- capacitor at V = 0 (film: wurtzite Al₀.₈₆B₀.₁₄N (0001), both electrodes: NiSi₂ (111) with Si termination), 8-cation-plane film, zigzag-chain ordered alloy, fluorite NiSi₂ electrodes strained in-plane to match the film, sharp interfaces, single domain: r2SCAN+rVV10 (remark: not checked against measurements; the electrode is strained by up to 5.8%; an electrode reconstructed) electric field across the film thickness (negative when opposing the polarisation) 4.2 MV/cm
- a shorted capacitor of wurtzite Ga0.67Sc0.33N (0001) between Hf-ended HfN(111) electrodes, 8 cation planes thick, ordered alloy with zigzag chains of the rarer cation, rock-salt HfN strained to fit the film, single domain: RPBE on r2SCAN+rVV10 geometries (remark: not checked against measurements; an interface reacted; sensitive to the k-mesh) electric field across the film thickness (negative when opposing the polarisation) -1.5 MV/cm
- MFM capacitor at V = 0 (film: Pca21 Hf₀.₅Zr₀.₅O₂ (001), both electrodes: Zr (0001)), single-domain ordered-alloy slab with 8 cation planes, hexagonal close-packed zirconium strained to match it, abrupt contacts, P = 0 for cubic fluorite: LDA on r2SCAN+rVV10 geometries (remark: not checked against measurements; the electrode is strained by up to 6.6%; an electrode reconstructed) electric field across the film thickness (negative when opposing the polarisation) 3.4 MV/cm
- MFM capacitor at V = 0 (film: Pca21 Hf₀.₅Zr₀.₅O₂ (001), both electrodes: W (110)), film thickness 8 cation layers, ordered cations, bcc W constrained to the film's in-plane lattice, abrupt junctions, one domain, P vs. cubic fluorite, top interface fully Sc-substituted in its last cation plane and deficient by 1/2 O per cation of that plane, P towards the substituted interface: LDA on r2SCAN+rVV10 geometries (remark: not checked against measurements; the film became distorted at an interface) electric field across the film thickness (negative when opposing the polarisation) -3.0 MV/cm
- a shorted capacitor of polar (Pca21) Hf0.5Zr0.5O2 (001) between Ta-ended TaN(111) electrodes, 8 cation planes thick, ordered alloy, rock-salt TaN strained to fit the film, abrupt single-domain model, polarization counted from cubic fluorite, with 1/2 O added for each outermost cation at its top interface, polarized away from the top interface: RPBE on r2SCAN+rVV10 geometries (remark: not checked against measurements; an electrode reconstructed) electric field across the film thickness (negative when opposing the polarisation) 5.8 MV/cm
- MFM capacitor at V = 0 (film: Pca21 ZrO₂ (111), both electrodes: Ru (0001)), 6 cation planes thick, hcp Ru strained to fit the film, abrupt single-domain model, polarization counted from cubic fluorite, with 1/2 O added for each outermost cation at its top interface, polarized away from the top interface: RPBE on r2SCAN+rVV10 geometries (remark: not checked against measurements) electric field across the film thickness (negative when opposing the polarisation) -1.2 MV/cm
- a shorted capacitor of tetragonal (P4mm) BaTiO3 (001) between Pt(001) electrodes, 17 cation planes thick, ending in TiO2, fcc Pt strained to fit the film, abrupt single-domain model, with Nb in place of all the outermost cations at its top interface, polarized toward the top interface: r2SCAN+rVV10 (remark: not checked against measurements) electric field across the film thickness (negative when opposing the polarisation) 0.9 MV/cm
- capacitor at V = 0 (film: wurtzite ZnO (0001), both electrodes: ZrN (111) with N termination), single-domain film of 8 cation layers, sharp interfaces, rocksalt ZrN electrodes strained to the film lattice: PBEsol on r2SCAN+rVV10 geometries (remark: not checked against measurements; carriers spilled into the film in r2SCAN+rVV10, so barriers and fields reflect a pinned band edge, not the interface) electric field across the film thickness (negative when opposing the polarisation) -6.5 MV/cm